DFT results

transition-state theory on RPBE//r2SCAN+rVV10 run on Si(100)-(2×1) surface with every surface dimer terminated by one H per atom, etch step Cl2(g) → Cl (on a further Si) + Cl (on the site's own Si and its neighbour Si), with the surface's Si-Si (the named bond) parted (the first reaction of Cl2 near the Si-Si dimer bond of (*Si)2(*SiH)SiCl), surface area of 1.18 nm² per cell (remark: r2SCAN+rVV10 missed its lab check on barriers; another bond may react more easily) finished: log10 of the rate in s⁻¹ at which a free site reacts over the barrier with the gas at 1 Torr, 25 °C = -8.8, log10 of the rate in s⁻¹ at which a free site reacts over the barrier with the gas at 1 Torr, 250 °C = -3.9, log10 of the rate in s⁻¹ at which a free site reacts over the barrier with the gas at 1 Torr, 600 °C = -1.1